First-principles data

ordered Sr0.5Ca0.5O [I41/amd] was studied in rigid-ion Morse (force field), where its volume equals 15.3 Å³/atom.
Al1 Ga1 In1 P3 [Cm] was studied in r2SCAN, where its hole mass (harmonic mean over directions) equals 0.289 m_e.
Within r2SCAN, La1 Ru1 Si3 [Fmm2] is found to have a density of states within about 0.4 eV of the Fermi level of 0.367 states/eV per atom and a highest zone-centre vibration of the computed cell of 395.1 cm⁻¹.
Within PBEsol, ordered Mg0.5Hg0.5S [I-42d] (remark: without LO-TO splitting) is found to have a top optical phonon of 352 cm-1.